Calculated properties

chalcopyrite CdSiAs2 in I-42d by r²SCAN → E$_{form}$ -0.20 eV/atom; vs experiment: formation enthalpy -74.5 kJ/mol
Nb$_4$GaB in P4/mcc by r²SCAN → E$_{form}$ -0.46 eV/atom
Hg$_{11}$Cd$_{12}$FeO$_{24}$ in C2/m by r²SCAN → E$_{form}$ -0.87 eV/atom
Ca32Ti7NbN32 in P1 by r2SCANh → E$_{form}$ -1.34 eV/atom